DFT results

crystal	space group	case	experimental value	theory	remark	magnetic moment [μB/atom]
monoclinic K2LaV2O7	P21/m	-	-	PBE+U	-	0.08
Na4FeO3	Cc	-	-	DFT-PBEsol	-	0.50
tetragonal Co2Tc2O7	I41/amd	-	-	DFT-r2SCAN	-	0.05
orthorhombic Fe3NiB4	Imm2	-	-	DFT-PBE	-	0.45
trigonal HfCrN2	P-3m1	-	-	DFT-PBE	-	0.62
hcp Ni	P63/mmc	-	Ni (fcc, Fm-3m): saturation moment per atom = 0.6 μB	DFT (LDA)	-	0.58
Ni6CuO8	Fm-3m	-	-	DFT-r2SCAN	-	0.07
Sr2RuNbO6	I4/m	-3% uniaxial strain along [110], other dimensions held	-	DFT-PBEsol	-	0.10
orthorhombic WCoIr	Imma	-	-	vdW-DF-cx	doubtful: the smearing may have much effect on the result	0.25
cubic Fe4P	Pm-3m	-	-	revPBE	-	1.86
NiAs-type CrTe	-	magnetic ordering: ferromagnetic	CrTe (P63/mmc): saturation moment per atom = 1.2 μB (extrapolated to 0 K)	DFT-HSE06	-	2.00
rhombohedral CoCO3	R-3c	-	-	DFT-r2SCAN	-	0.00
CoCu	P-6m2	-	-	WC	-	0.78
hexagonal Sr3B2Cr3O12	P-62m	-	-	PBE+U	-	0.30
WMnO4	Cmmm	-	-	LAK	-	0.74
orthorhombic SrYCoO4	Cmcm	78% unlike-species pairs, Amm2 ordering	-	PW91	-	0.13
SrMnBi2	I-4m2	+0.75% uniaxial strain along [110]	-	DFT-r2SCAN	-	0.00
austenite (Fe)	-	-	Fe (fcc, Fm-3m): saturation moment per atom = 2.5 μB (film, metastable fcc, epitaxial, high-spin, lattice constant 3.65 A)	DFT-r2SCAN	not the ground state	2.80
orthorhombic Ti2CrN3	Immm	strained +4.5% in shear between [100] and [010]	-	DFT-PBE	-	0.33
tetragonal Sr2TiMoO6	I4/m	(110) in-plane biaxial strain of -1%	-	DFT-HSE06	-	0.20
hexagonal CoBC	P-6m2	under 3 GPa pressure	-	SCAN	-	0.62
monoclinic HfVO4	P21/c	-	-	PBEsol+U	-	0.17
orthorhombic PbRuO3	Imma	-	-	HSEsol	-	0.40
hexagonal RbVBr3	P63/mmc	fixed RbVCl3 cell	-	DFT-PBE	-	0.60